We ran PBEsol+DMFT at 600 K with a fixed double counting on Fe2CoRh in Fm-3m (double counting: fixed, kelvin: 600) and found that its relative DMFT spectral weight of the magnetic ions at the poorer gap edge (taken as 0 for no gap or a gap set by a wide band) is 0.0 %.

When NbMnSi in P-62m (double counting: fixed, kelvin: 600) is calculated with PBEsol+DMFT at 600 K with a fixed double counting, the relative DMFT spectral weight of the magnetic ions at the poorer gap edge (taken as 0 for no gap or a gap set by a wide band) is 0.0 % and the mean long-time local moment on manganese in dynamical mean-field theory is 1.6 Bohr magnetons.